WO2 (Fm-3m)
functional: HSE12s
electronic DOS in a window of about ±0.2 eV centered on the Fermi energy: 1.477 states/eV per atom
average Fermi velocity: 2.108 10⁵ m/s

Co3Fe5NiPt(110) (P4mm), 7.7 Å slab
functional: HSEsol
electronic DOS in a window of about ±0.2 eV centered on the Fermi energy: 0.147 states/eV per atom
near-EF spin polarization: 17.49 %
maximum atom-resolved spin moment: 3.505 μB

Ir5Nb4V(110) (P4/mmm), 4.0 Å slab
functional: rev-vdW-DF2
remark: doubtful
electronic DOS in a window of about ±0.2 eV centered on the Fermi energy: 1.174 states/eV per atom

HfPdZn4 (P4/mmm), (110) surface, 10.6 Å film
functional: HSE06
electronic DOS in a window of about ±0.2 eV centered on the Fermi energy: 0.399 states/eV per atom

Nb2Ru5Ti3(110) (P4/mmm), 4.3 Å slab
functional: SOGGA
remark: doubtful
electronic DOS in a window of about ±0.2 eV centered on the Fermi energy: 0.681 states/eV per atom

As2La3S (Immm)
functional: LDA
electronic DOS in a window of about ±0.2 eV centered on the Fermi energy: 0.320 states/eV per atom

Al2CuRu3 (P-3m1)
functional: BEEF-vdW
electronic DOS in a window of about ±0.2 eV centered on the Fermi energy: 1.103 states/eV per atom

CLa3Sb(10-10) (P63/mmc), 18.1 Å slab
functional: PBEsol
electronic DOS in a window of about ±0.2 eV centered on the Fermi energy: 0.985 states/eV per atom

BaCaSn, (001)-cut slab, ~10 Å thick, outermost Ba replaced by Pd
functional: rVV10
electronic DOS in a window of about ±0.2 eV centered on the Fermi energy: 0.600 states/eV per atom

Co4Ir3(010) (P-1), 10.4 Å slab
functional: r2SCAN
electronic DOS in a window of about ±0.2 eV centered on the Fermi energy: 1.143 states/eV per atom
near-EF spin polarization: -22.76 %
maximum atom-resolved spin moment: 2.041 μB

Hf3InTi2, (010)-cut slab, approximately 13 Å in thickness, {110}-oriented in the parent tetragonal frame, manganese in place of the outermost titanium
functional: r2SCAN
electronic DOS in a window of about ±0.2 eV centered on the Fermi energy: 0.743 states/eV per atom
near-EF spin polarization: -10.29 %
maximum atom-resolved spin moment: 4.101 μB

AgCu2Sr(11-20) (R3m), 8.6 Å slab
functional: PBEsol
electronic DOS in a window of about ±0.2 eV centered on the Fermi energy: 0.439 states/eV per atom

Ag2F5H2 (Immm)
functional: HSE03
electronic DOS in a window of about ±0.2 eV centered on the Fermi energy: 0.375 states/eV per atom

S2Zr5(001) (C2/c), 12.7 Å slab
functional: HSE06
electronic DOS in a window of about ±0.2 eV centered on the Fermi energy: 0.579 states/eV per atom

Ba3Ag4Sn2 (C2/m)
functional: MS-PBEl
electronic DOS in a window of about ±0.2 eV centered on the Fermi energy: 0.603 states/eV per atom

Zn3Zr (P63/mmc)
functional: WC
electronic DOS in a window of about ±0.2 eV centered on the Fermi energy: 0.402 states/eV per atom